Calculated properties

[EV93] La₂TaVO₈ in I4̄m2: electron effective mass m* = 2.01 m0
[PET-OMAD-S (machine-learned potential)] In₂Al₅As₄P₃ in R3m, (0001) biaxial strain, ε = +1%: volume = 23.5 Å^3/atom